Computed values

Sn3Ta2Ti4C3 (C2/c), 119Sn Mössbauer spectrum by DFT (r2SCAN) => average Mössbauer isomer shift (IS) referenced to CaSnO3 or SnO2 1.96 mm/s
Sn8Ba3Li4 (C2/m), 119Sn Mössbauer spectrum by DFT (r2SCAN) => average Mössbauer isomer shift (IS) referenced to CaSnO3 or SnO2 2.17 mm/s
Rh2Sn3 (P63/mmc), 119Sn Mössbauer spectrum by DFT (r2SCAN) => average Mössbauer isomer shift (IS) referenced to CaSnO3 or SnO2 1.84 mm/s
Sn4Cu3NiSr2 (P-4m2), 119Sn Mössbauer spectrum by DFT (r2SCAN) => average Mössbauer isomer shift (IS) referenced to CaSnO3 or SnO2 1.91 mm/s
Sn3InSr (Pnma), 119Sn Mössbauer spectrum by DFT (r2SCAN) => average Mössbauer isomer shift (IS) referenced to CaSnO3 or SnO2 2.47 mm/s
Li9Al4Sn5 (P-3m1), 119Sn Mössbauer spectrum by DFT (r2SCAN) => average Mössbauer isomer shift (IS) referenced to CaSnO3 or SnO2 2.01 mm/s
Sn3Bi2Te6 (R3m), 119Sn Mössbauer spectrum by r2SCAN+rVV10 => average Mössbauer isomer shift (IS) referenced to CaSnO3 or SnO2 3.14 mm/s
BiSn8Ba3 (P3m1), 119Sn Mössbauer spectrum by DFT (r2SCAN) => average Mössbauer isomer shift (IS) referenced to CaSnO3 or SnO2 2.51 mm/s
Sn5RhLa3 (P-62m), 119Sn Mössbauer spectrum by DFT (r2SCAN) => average Mössbauer isomer shift (IS) referenced to CaSnO3 or SnO2 2.17 mm/s
Sn3PbS4 (Pm), 119Sn Mössbauer spectrum by r2SCAN+rVV10 => average Mössbauer isomer shift (IS) referenced to CaSnO3 or SnO2 3.33 mm/s
Sn2ZnSr (P21/m), 119Sn Mössbauer spectrum by DFT (r2SCAN) => average Mössbauer isomer shift (IS) referenced to CaSnO3 or SnO2 2.13 mm/s
Sn5CaBr12 (C2/m), 119Sn Mössbauer spectrum by r2SCAN+rVV10 => average Mössbauer isomer shift (IS) referenced to CaSnO3 or SnO2 4.27 mm/s
Sn2PdCa (P21/m), 119Sn Mössbauer spectrum by DFT (r2SCAN) => average Mössbauer isomer shift (IS) referenced to CaSnO3 or SnO2 1.89 mm/s
Sn4LiRb2 (P-1), 119Sn Mössbauer spectrum by DFT (r2SCAN) => average Mössbauer isomer shift (IS) referenced to CaSnO3 or SnO2 2.34 mm/s
Sn3Pd4Ca2As (P-4m2), 119Sn Mössbauer spectrum by DFT (r2SCAN) => average Mössbauer isomer shift (IS) referenced to CaSnO3 or SnO2 1.88 mm/s
Sn6Pd2Ni (P21/c), 119Sn Mössbauer spectrum by DFT (r2SCAN) => average Mössbauer isomer shift (IS) referenced to CaSnO3 or SnO2 2.31 mm/s
Sn3La6O2 (I4/mmm), 119Sn Mössbauer spectrum by DFT (r2SCAN) => average Mössbauer isomer shift (IS) referenced to CaSnO3 or SnO2 1.84 mm/s
Sn3PdY2 (Cm), 119Sn Mössbauer spectrum by DFT (r2SCAN) => average Mössbauer isomer shift (IS) referenced to CaSnO3 or SnO2 1.95 mm/s
Sn5In5Ca2 (P-1), 119Sn Mössbauer spectrum by DFT (r2SCAN) => average Mössbauer isomer shift (IS) referenced to CaSnO3 or SnO2 2.45 mm/s
Sn5Pd3Y2 (Cmc21), 119Sn Mössbauer spectrum by DFT (r2SCAN) => average Mössbauer isomer shift (IS) referenced to CaSnO3 or SnO2 1.97 mm/s
Sn4Rh6La (P-6m2), 119Sn Mössbauer spectrum by DFT (r2SCAN) => average Mössbauer isomer shift (IS) referenced to CaSnO3 or SnO2 1.60 mm/s
Sn6MgLa (P4/mmm), 119Sn Mössbauer spectrum by DFT (r2SCAN) => average Mössbauer isomer shift (IS) referenced to CaSnO3 or SnO2 2.56 mm/s
Ba3Ir4Sn16 (I4/mmm), 119Sn Mössbauer spectrum by DFT (r2SCAN) => average Mössbauer isomer shift (IS) referenced to CaSnO3 or SnO2 2.18 mm/s
BiSn3Zn4Sr2 (P-4m2), 119Sn Mössbauer spectrum by DFT (r2SCAN) => average Mössbauer isomer shift (IS) referenced to CaSnO3 or SnO2 1.97 mm/s
Sc3Sn7 (Cmmm), 119Sn Mössbauer spectrum by DFT (r2SCAN) => average Mössbauer isomer shift (IS) referenced to CaSnO3 or SnO2 2.30 mm/s
ZnMnSn2O6 (R3), 119Sn Mössbauer spectrum by DFT (r2SCAN) => average Mössbauer isomer shift (IS) referenced to CaSnO3 or SnO2 0.25 mm/s
Sn6Fe6Zr (P6/mmm), 119Sn Mössbauer spectrum by DFT (r2SCAN) => average Mössbauer isomer shift (IS) referenced to CaSnO3 or SnO2 1.73 mm/s
ordered SnTe0.8Se0.2 (I4/mmm), 119Sn Mössbauer spectrum by r2SCAN+rVV10 => average Mössbauer isomer shift (IS) referenced to CaSnO3 or SnO2 3.53 mm/s
La2Ni4Sn3Ge (P-4m2), 119Sn Mössbauer spectrum by DFT (r2SCAN) => average Mössbauer isomer shift (IS) referenced to CaSnO3 or SnO2 1.72 mm/s
Sn3InMg12 (P4/mmm), 119Sn Mössbauer spectrum by DFT (r2SCAN) => average Mössbauer isomer shift (IS) referenced to CaSnO3 or SnO2 2.03 mm/s
Sn6CoSc2 (Cmmm), 119Sn Mössbauer spectrum by DFT (r2SCAN) => average Mössbauer isomer shift (IS) referenced to CaSnO3 or SnO2 2.02 mm/s
Sn3AgRh4La2 (P-4m2), 119Sn Mössbauer spectrum by DFT (r2SCAN) => average Mössbauer isomer shift (IS) referenced to CaSnO3 or SnO2 1.71 mm/s